Computed values

Formula	Space group	Case	Theory	Remark	Total magnetization of the cell [Bohr magnetons]	Largest single-site spin moment (m_max) [Bohr magnetons]
HfSiC2	P6_3mc	Sb-for-Si substitution (site 2 of 2), 1/12 substitution	r²SCAN	-	1	0.097
NpSbTe	P4/nmm	neutral Te-on-Sb antisite defect, 24-atom simulation cell	HSE	-	31.7	3.791
cotunnite hafnium(IV) oxide	-	Gd-for-Hf substitution, 1/8 substitution	BEEF-vdW	doubtful	6.481	6.743
In2Ga5As6Sb	Imm2	neutral As vacancy (site 6 of 6), 28-atom cell	HSE	doubtful	0.250	0.102
Al3BP2As2	R3m	neutral B vacancy, 32-atom simulation cell	GAM	-	1.002	0.120
silver cobalt gallium fluoride AgCo2GaF8	Cmmm	neutral Ga-on-Co antisite defect, 24-atom simulation cell	mTASK	not the ground state	8.014	2.778
half-Heusler SnCoTa	-	Al-for-Sn substitution, 1/8 substitution	optPBE-vdW	doubtful	0.280	0.029
thortveitite-type In2Ge2O7	C2/m	Li substituting for Ge, 1 in 6	r²SCAN+rVV10	-	3	0.838